DFT-PBEsol gives a (112̄0)-oriented surface of Ag-Al compound AgAl (R3̄m, no. 166) (5.8 Å film) a mean nearest-neighbour distance of 2.634 Å, a distance between the top and bottom atomic planes of the slab of 4.216 Å and a shortest interatomic distance d_min of 2.619 Å.